crystal  space group  case  method  remark  result
gas-phase abstraction Rh(Me-amd)(CO)2 + OH → Rh(CH3NC(CH2)NCH3)(CO)2 + H2O  -  Me-amd: N,N'-dimethylacetamidinate  PW6B95-D3(BJ)//ωB97X-D3(BJ)  the same calculation in ωB97M-V missed its lab check on transition metals' reaction enthalpies  Δ$_r$H(298 K) -90.0 kJ mol⁻¹
gas-phase release of a singly charged fluorine cation from SbF$_2$⁺ to form SbF  -  -  ωB97M-V//ωB97X-D3(BJ)  not checked against measurements  E$_{diss}$ at 0 K 13.28 eV
the reaction Ru(dmpd)2* → Ru(CH3C(CH2)CHC(CH2)CH2)(dmpd)* + H* on Ru(10-15)  -  dmpd: 2,4-dimethylpentadienyl  rev-vdW-DF2  -  TS C···H distance (bond cleavage) 1.44 Å; magnitude of the TS imaginary frequency with the slab atoms held fixed 829 cm-1; net Bader charge of the adsorbate at the transition state -0.87 e; zero-point energy contribution to the forward activation barrier -0.10 eV
gaseous Ru(CO)(NH3)  -  name: ammine(carbonyl)ruthenium  ωB97M-V without VV10//ωB97X-D3(BJ)  -  μ$_{tot}$ 7.44 D
Ir(PF$_3$)$_3$(ads) on Ir(111)  -  -  rev-vdW-DF2  some starts fell apart, so it may be short-lived  shortest bond from adsorbate Ir to surface Ir 2.69 Å; internal Ir-P bond length of the adsorbate 2.22 Å; internal F-P bond length of the adsorbate 1.57 Å
monoclinic hafnium oxide  P2$_1$/c, #14  arsenic dopant on a hafnium site ($\mathrm{As_{Hf}}$), M$_{tot}$ = 0 μ_B at q = -3, M$_{tot}$ = 1 μ_B at q = -4  HISS  one charge is never the lowest (negative U); the same atoms are lower as another defect; a lower electronic state was found; it has rearranged away from the named sites; such values missed their lab check  vertical absorption energy for exciting an electron from the defect at charge -4 to the conduction band 3.41 eV
Zr-alloyed SrTiO$_3$ perovskite with 1 Zr on the Ti sublattice per 4 formula units  -  P1 phase, (001) film, biaxial strain of +3%, a ≤ b in pseudocubic notation  PBEsol on r2SCAN+rVV10 geometries  this method missed its lab check; for one orientation of the dopants; its symmetry isn't settled  high-frequency dielectric constant along a 5.24; clamped-ion permittivity along the b axis 5.24; high-frequency relative permittivity parallel to the c axis 5.55
Pca2₁ Hf$_{0.25}$Zr$_{0.75}$O$_2$ with 3.12% Sr on cation sites, compensated by vacancies on 1.56% of O sites  -  zero stress, one Zr$_{24}$Hf$_7$SrO$_{63}$ special quasirandom structure (SQS)  HSE06 hybrid DFT  not checked against measurements  direction-averaged optical permittivity 4.57